Computed values

Mn-containing symmetric tilt CSL boundary Σ13 (510)[001] in fcc-Cu, substituted for Cu, areal solute concentration 1.02 atoms/nm² by PBEsol + Landauer transport (remark: the same calculation in r2SCAN missed its lab check on pure metals' clean boundaries; the functionals differ widely on the added resistance; what a magnetic solute adds depends strongly on the functional; may not be converged) -> specific resistance of one spin channel alone (spin up) 0.234 fΩ m², specific resistance of one spin channel alone (spin down) 0.335 fΩ m²